trigonal MoW2N3 (space group P3m1) by r2SCAN+D3(BJ)+SOC -> electronic DOS in a window of about ±0.4 eV centered on the Fermi energy 0.651 states/eV per atom
trigonal Al2Mo3Ti3C4 (space group P3m1), pressure: 5 GPa by GGA-PBE -> electronic DOS in a window of about ±0.4 eV centered on the Fermi energy 0.417 states/eV per atom
face-centered tetragonal indium by PBE+D3(BJ) (remark: doubtful) -> electronic DOS in a window of about ±0.4 eV centered on the Fermi energy 0.489 states/eV per atom
orthorhombic Al6CuRh2NiCo2 (space group Pmm2) by DFT-LDA -> electronic DOS in a window of about ±0.4 eV centered on the Fermi energy 0.363 states/eV per atom
trigonal PbGe11 (space group P3m1) by GGA-PBEsol -> electronic DOS in a window of about ±0.4 eV centered on the Fermi energy 0.132 states/eV per atom
orthorhombic palladium disulfide by rev-vdW-DF2 (remark: doubtful) -> electronic DOS in a window of about ±0.4 eV centered on the Fermi energy 0.158 states/eV per atom
ZrMo3Fe3Si6 (space group Cmm2), at 5 GPa by GGA-PBE (remark: not the ground state) -> electronic DOS in a window of about ±0.4 eV centered on the Fermi energy 0.647 states/eV per atom, spin polarization ratio near the Fermi energy -11.81 %, highest spin moment of any atom 1.927 Bohr magnetons
rock-salt aluminum antimonide by WC -> electronic DOS in a window of about ±0.4 eV centered on the Fermi energy 0.524 states/eV per atom